crystal, system, theory, "closest C···W contact, C of the molecule to W of the surface [Å]", h(Hf) of the precursor above the uppermost heavy atom of the unperturbed layer [Å], Bader charge of the adsorbate [e]
bare tungsten(110), "methoxo(methyl)bis(methylcyclopentadienyl)hafnium adsorbed on a full inhibitor layer of butanethiol (bound by BuSH → C4H9* + S* + ½ H2; 2.7 per nm²), less one molecule per cell,, 1.48 nm² surface unit cell", r²SCAN+rVV10, 3.31, 1.3, -0.03